Calculated properties

We ran r2SCAN+rVV10 on rev-vdW-DF2 geometries on an ordered monolayer of the carboxylic acid C13H26O2 (R-COOH → RCOO* + ½ H2, R = dodecyl) on bare Ir(111) (3.93 molecules per nm², 1 per cell) (remark: not checked against measurements; a thicker slab probably binds a little more strongly) and found that its reaction energy per molecule relative to the uncoated surface and gas-phase molecules (negative = favorable) is -1.89 eV.